{"compound": "BiO2", "space_group": "C2/c, no. 15", "system": "-2.4% uniaxial strain along [100]", "method": "PBEsol", "total energy per atom referenced to zero strain [meV/atom]": 3.759, "σ_uniaxial (tensile > 0) [GPa]": -3.574}
{"compound": "Hf3SSe2Te3", "space_group": "P3m1, no. 156", "system": "-1.5% biaxial strain in the (0001) plane", "method": "HSE06+D3(BJ)", "remark": "doubtful", "total energy per atom referenced to zero strain [meV/atom]": 4.183}
{"compound": "Zn3TeS2", "space_group": "I212121, no. 24", "system": "+2% biaxial strain in the (001) plane", "method": "LDA", "total energy per atom referenced to zero strain [meV/atom]": 5.670, "mean in-plane stress (negative in compression) [GPa]": 2.279}
{"compound": "PtS2", "space_group": "R-3m, no. 166", "system": "-2.4% biaxial strain in the (0001) plane", "method": "r²SCAN+D3(BJ)", "total energy per atom referenced to zero strain [meV/atom]": 15.81, "mean in-plane stress (negative in compression) [GPa]": -5.507}
{"compound": "In3Al2PSb4", "space_group": "R3m", "system": "+3% biaxial strain in the (0001) plane, other dimensions held", "method": "r²SCAN+SOC", "total energy per atom referenced to zero strain [meV/atom]": 20.08, "mean in-plane stress (negative in compression) [GPa]": 3.243}
{"compound": "CaPb2SnTe4", "space_group": "P2/m, no. 10", "system": "+2.4% uniaxial strain along [001]", "method": "optPBE-vdW", "total energy per atom referenced to zero strain [meV/atom]": 2.618, "σ_uniaxial (tensile > 0) [GPa]": 1.027}
{"compound": "rock salt MgSe", "space_group": "Fm-3m, no. 225", "system": "-3% uniaxial strain along [111], other dimensions held", "method": "r²SCAN", "total energy per atom referenced to zero strain [meV/atom]": 7.916, "σ_uniaxial (tensile > 0) [GPa]": -4.166}
{"compound": "Mg2Si", "space_group": "Fm-3m", "system": "+2% uniaxial strain along [111], other dimensions held", "method": "WC", "total energy per atom referenced to zero strain [meV/atom]": 2.850, "σ_uniaxial (tensile > 0) [GPa]": 2.151}
{"compound": "wurtzite MgTe", "space_group": "P63mc", "system": "+1.5% biaxial strain in the (0001) plane, other dimensions held", "method": "PET-OMAD-S+D3(BJ) (machine-learned potential)", "total energy per atom referenced to zero strain [meV/atom]": 3.679, "mean in-plane stress (negative in compression) [GPa]": 1.218}
{"compound": "HfZrTiS6", "space_group": "Cm, no. 8", "system": "-1.2% uniaxial strain along [010]", "method": "r²SCAN+D3(BJ)", "total energy per atom referenced to zero strain [meV/atom]": 1.419, "σ_uniaxial (tensile > 0) [GPa]": -1.776}
{"compound": "PdIn2", "space_group": "I4/mcm", "system": "+1.6% biaxial strain in the (100) plane, other dimensions held", "method": "MACE-MPA-0 (machine-learned potential)", "total energy per atom referenced to zero strain [meV/atom]": 4.677, "mean in-plane stress (negative in compression) [GPa]": 2.131}
{"compound": "MgLiCuSnS4", "space_group": "I-4, no. 82", "system": "+3% biaxial strain in the (001) plane, other dimensions held", "method": "SevenNet-l3i5 (machine-learned potential)", "total energy per atom referenced to zero strain [meV/atom]": 11.57, "mean in-plane stress (negative in compression) [GPa]": 2.654}
{"compound": "Ga2AlBP4", "space_group": "R3m, no. 160", "system": "-1.5% biaxial strain in the (11-20) plane", "method": "r²SCAN", "total energy per atom referenced to zero strain [meV/atom]": 5.738, "mean in-plane stress (negative in compression) [GPa]": -3.422}
{"compound": "BeCdO2", "space_group": "I-42d, no. 122", "system": "+1% uniaxial strain along [100]", "method": "r²SCAN", "total energy per atom referenced to zero strain [meV/atom]": 0.442, "σ_uniaxial (tensile > 0) [GPa]": 1.415}
{"compound": "B4P3N", "space_group": "Imm2", "system": "+1% biaxial strain in the (010) plane", "method": "GFN1-xTB (tight binding)", "total energy per atom referenced to zero strain [meV/atom]": 5.558, "mean in-plane stress (negative in compression) [GPa]": 6.177}
{"compound": "Al4SiC4", "space_group": "P63mc, no. 186", "system": "+3% uniaxial strain along [1-100]", "method": "r²SCAN", "total energy per atom referenced to zero strain [meV/atom]": 10.20, "σ_uniaxial (tensile > 0) [GPa]": 9.573}